Simulation summary

rhombohedral Zr₃TiN₄ [R3̄m] was studied in r²SCAN, where its mass density equals 6.86 g/cc, its decomposition energy (negative if stable) equals 48 meV atom⁻¹, its cohesive energy of the solid equals 7.02 eV/atom and its density of states at the Fermi level equals 0.34 per eV per atom. Within r2SCAN+rVV10, monoclinic Sr₂GeI₂ [P2₁/m] (temperature: 300) is found to have a c-axis phonon thermal conductivity κph at T = 300 K (Boltzmann transport equation, r²SCAN meta-GGA) of 0.62 W/mK. monoclinic Na₂Mg₃F₈ [C2/m] was studied in r2SCAN+rVV10, where its volume equals 12.2 Å³ per atom. Within r2SCAN+U, KTP-type TlTiO(AsO₄) (temperature: 300) is found to have a Γ_4ph/Γ_total of heat-carrying phonons at 300 K (r2SCAN+U, BTE) of 13.0 % and a r2SCAN+U BTE phonon MFP at 50% thermal conductivity accumulation at 300 K of 1.2 nm. The (0001) surface of Ba2YMgSb3 [P63/mmc] was studied in r²SCAN (remark: may be polar), where its surface formation energy equals 0.60 J/m². Within r²SCAN, orthorhombic ScAlGe [Cmcm] is found to have an electron-phonon resistivity at 300 K along the direction of highest conductivity of 16.03 micro-ohm cm, an electrical resistivity anisotropy ratio (max/min) of 1.89, a ρph(77 K) from Ziman's formula with r2SCAN of 2.41 micro-ohm cm, a temperature coefficient of resistivity (TCR) due to electron-phonon scattering at 300 K, calculated with r2SCAN of 0.381 % per K, a Drude momentum relaxation time at T = 300 K calculated with r²SCAN of 14.3 fs and an intraband plasma energy at the r2SCAN level of 4.07 eV. Within r²SCAN, orthorhombic LaPtGe₂ [Immm] is found to have a G of 61 GPa and a Young's modulus of 155 GPa. Within Ziman's formula (on r2SCAN's electron-phonon coupling, with PBEsol's spin-orbit correction), hexagonal Sc₂TeS [P6₃/mmc] (spin-orbit: if heavy) is found to have a temperature coefficient of the phonon-limited resistivity at 300 K (r2SCAN, with any spin-orbit correction) of 0.379 % per K. Within r2SCAN0, monoclinic Rb₃ReO₅ [P2₁] is found to have a volume of 21.6 Å³ per atom. trigonal Cu₂FeAlO₄ [P3̄m1] was studied in r2SCAN+U, where its integrated intensity of the strongest infrared band equals 1854 km/mol per formula unit, its total integrated infrared absorption intensity per unit volume equals 63.18 km/mol per Å³, its IR intensity ratio I_max/ΣI equals 34 % and its frequency of the highest optical mode at q = 0 neglecting LO–TO splitting equals 775 cm⁻¹. As measured, CuNb2O6 (phase not stated) has a static permittivity of 17.1 (ceramic, at microwave frequencies). monoclinic CuNb₂O₆ [P2₁/c] was studied in r2SCAN+U, with HSE06's ε∞, where its static dielectric constant ε0 equals 23.8. Within r²SCAN, the (20-21) surface of Cu3Al [P63/mmc] is found to have a surface formation energy of 1.62 J/m². hexagonal TiRe₄N₃ [P6₃/mmc] was studied in r²SCAN, where its total magnetic moment per atom equals 0.00 μB per atom. Within AMSET without the carriers' screening of phonons (r2SCAN's bands fitted to HSE06's, with spin-orbit coupling), stannite Cu2HgSiTe4 [I-42m] (temperature: 300, bands: hse06, carriers: holes, doping: 19) is found to have a S (AMSET, p = 10¹⁹ cm⁻³, T = 300 K) of 254 μV/K, a p-type PF_max (AMSET, 300 K) of 14.8 μW/(cm K²), a maximum p-type power factor along the best axis at 300 K from AMSET of 14.9 μW/(cm K²), an AMSET peak σS² along the most favorable axis divided by σS² along the least favorable axis at equal p-type doping and 300 K of 1.0 and a figure of merit zT at 300 K and optimal hole doping, using an assumed value of κl of 0.34. triclinic Ag₂CuPO₄ [P1] was studied in r2SCAN+rVV10, where its total magnetic moment per atom equals 0.00 μB per atom. Within r²SCAN, rhombohedral GdYCu₂O₄ [R3̄m] is found to have a mass density of 5.80 g/cc, a decomposition energy (negative if stable) of 24 meV atom⁻¹ and a cohesive energy of the solid of 5.95 eV/atom.